DFT results

[BEEF-vdW] CaAg₂TeSe₄ in Imma, No. 74, neutral Ag vacancy (VAg) (site 2 of 2), 32-atom simulation cell, with respect to the elemental phases (remark: doubtful: it includes the strain energy of another functional's geometry): defect formation enthalpy ΔHf = 0.27 eV
[r2SCAN+D4] Ga₄Al₂PAs₅ in R3, No. 146, Bi at the As position (BiAs) (site 2 of 3), site fraction 1/20: substitution energy = 1.42 eV
[rev-vdW-DF2] Ag₃TeS₃ in P2₁/m, No. 11, (001) surface, thickness t = 8.1 Å: DOS within ~0.2 eV of EF = 0.309 states/eV per atom
[BEEF-vdW] Zr5C4N in Immm (remark: doubtful: it includes the strain energy of another functional's geometry): ΔEf = -1.11 eV atom⁻¹
[r2SCAN meta-GGA] AlB2-type NbB₂ in P6/mmm, No. 191, N at the B position (NB), site fraction 1/16: DOS within ~0.4 eV of EF = 0.358 states/eV per atom
[r2SCAN meta-GGA] WMo₃Se₇Te in Pm, No. 6, neutral Se antisite on the Mo site (SeMo) (next to 4 Se and 2 Te), 24 atoms per supercell: calculated energy separation between the highest filled and lowest empty states = 0.000 eV
[PBEsol+DMFT] Ti₂CuAl₃ in P6₃/mmc, No. 194: highest long-lived on-site d-electron moment in the paramagnetic (PM) phase = 0.386 μB, instantaneous d-shell moment (maximum over sites) = 1.686 μB, effective mass enhancement = 1.308
[MACE-MPA-0 (machine-learned potential)] TaNbC₂ in P4/nmm, No. 129: Hill-averaged shear modulus GH = 197.0 GPa, polycrystalline Young's modulus (Hill) = 498.7 GPa, stiffness matrix element C11 = 606.6 GPa, stiffness matrix element C12 = 277.6 GPa, stiffness matrix element C13 = 181.1 GPa, stiffness matrix element C33 = 702.3 GPa
[PET-MAD-S 1.6 (machine-learned potential)] TlAsF6 in R-3: average volume per atom = 15.2 Å³/atom
[r2SCAN meta-GGA] TiMo₂TaSi₄ in Pmm2, No. 25: unit-cell edge length a = 3.113 Å, b = 7.948 Å, lattice constant c = 4.801 Å
[rSCAN] Ga₂Te₅ in I4/m, No. 87 (remark: doubtful: it includes the strain energy of another functional's geometry): ΔEf = -0.30 eV atom⁻¹
[MS-PBEl] Mn₂TiSe₄ in P-1, No. 2: DOS within ~0.4 eV of EF = 0.369 states/eV per atom, DOS spin polarization near EF = 70.57 %, maximum atom-resolved spin moment = 4.262 μB
[DFT (PBEsol)] Pd8In in I4/mmm, (110) surface, 5.9 Å film: electron work function = 5.08 eV
[HSE06 hybrid DFT] elpasolite Rb₂NaCuF₆, Cd at the Cu position (CdCu), site fraction 1/4: calculated widest band gap in the vicinity of the Fermi level = 4.415 eV, calculated energy separation between the highest filled and lowest empty states = 0.727 eV, total magnetization of the cell = 5 μB, maximum atom-resolved spin moment = 1.209 μB
[PET-OMat-S (machine-learned potential)] Ni₂AuIn₄ in R-3m, No. 166: lowest q = 0 optical phonon frequency ν_opt (minus sign if imaginary) = 65.79 1/cm
[optPBE-vdW] W₂Ir₃Zn in P4/mmm, No. 123, neutral interstitial N (Nᵢ), 24 atoms per supercell: DOS within ~0.4 eV of EF = 0.466 states/eV per atom
[r2SCAN meta-GGA] Bi₃SbGa₂Te₉ in Cm, No. 8, sheet, 2-layer (remark: doubtful): E_vac − E_VBM = 5.05 eV
[r2SCAN meta-GGA] NbWCN in Cm, No. 8, neutral N vacancy (VN) (next to 1 Nb and 5 W), 24 atoms per supercell: avg. 1NN radial relaxation around the defect (+ outward, − inward) = 0.014 Å, max. displacement of host atoms = 0.044 Å
[DFT (PBEsol)] Ga6PSb5 in C2: average volume per atom = 26.9 Å³/atom
[mBEEF] SrMgGa₄ in P6/mmm, No. 191, (11-20) surface, thickness t = 9.1 Å (remark: doubtful: it includes the strain energy of another functional's geometry): surface formation energy = 0.75 J m⁻²
[HSE12s] Y₃PtIn₅ in P31m, No. 157, Ge at the In position (GeIn) (9-fold site), site fraction 1/15: DOS within ~0.4 eV of EF = 0.274 states/eV per atom
[HSE06+D3(BJ)] Au in R-3m, No. 166, neutral vacancy (VAu), 27 atoms per supercell (remark: doubtful): DOS within ~0.4 eV of EF = 0.208 states/eV per atom
[r2SCAN+rVV10] MnPdNiGa in I-4m2, No. 119, (100) surface, thickness t = 3.8 Å: calculated band-gap energy = 0.00 eV
[r2SCAN+SOC] TiSi₄TaC₆ in P3m1, No. 156, Ge at the Si position (GeSi) (site 1 of 4), site fraction 1/16 (remark: doubtful: it includes the strain energy of another functional's geometry): substitution energy = 1.26 eV